First-principles data

We ran r2SCAN+D3(BJ)-ATM on Ag2Cu2In in R-3m and found that its N(E) within ~0.2 eV of EF is 0.273 states/eV per atom.
When the point defect Te(Br) (site 2 of 2) in Br6K2SnSr in R3 (8.33% Te-doped) is calculated with DSH, the theoretical largest Eg near the Fermi energy is 2.692 eV, the theoretical energy gap between occupied and unoccupied states is 2.269 eV, the total magnetic moment per cell is 1 μ_B and the largest on-site spin moment is 0.288 μ_B.
When the neutral point defect I(Bi) in Bi2ILaO4 in P4/mmm (supercell size: 32 atoms) is calculated with M06-2X, the theoretical largest Eg near the Fermi energy is 5.074 eV and the theoretical energy gap between occupied and unoccupied states is 5.074 eV.
We ran HSE on the (10-10) PtSi2Y3Zn3 surface in P-62m (slab thickness = 11.7 Å) and found that its E_vac − EF is 3.0 eV.
We ran HISS on the (010) PdRh5Y6 surface in Cmmm (slab thickness = 21.5 Å) and found that its E_vac − EF is 3.5 eV.
When the (10-10) AlTi2 surface in P-62m (slab thickness = 17.3 Å) is calculated with SG4, the N(E) within ~0.2 eV of EF is 0.801 states/eV per atom.
We ran HSE on a neutral Si-on-Ge antisite in Si3C2Ge in Pmn21 (24-atom cell, from the pure elements) (remark: doubtful: it includes the strain energy of another functional's geometry) and found that its E_f is -0.2 eV.
When the point defect W(Hf) in Co4Ga3Hf in P4/mmm (substituted fraction x = 1/4) is calculated with optPBE-vdW, the N(E) within ~0.4 eV of EF is 0.623 states/eV per atom, the spin polarization near the Fermi level is 19.23 %, the total magnetic moment per cell is 6.824 μ_B and the largest on-site spin moment is 0.476 μ_B.